- WC (space group P-6m2), La migration by the vacancy mechanism, on W's site, paired with a vacancy of W: r2SCAN (remark: not checked against measurements; may not be converged with the cell's size) vacancy–solute binding energy, positive for attraction 2.64 eV
- hexagonal MoP (space group P-6m2, #187), vacancy-mediated Sn diffusion, substituting for P, as a complex with a vacant P site: PBEsol on r²SCAN geometries (remark: not checked against measurements) vacancy–solute binding energy, positive for attraction 0.08 eV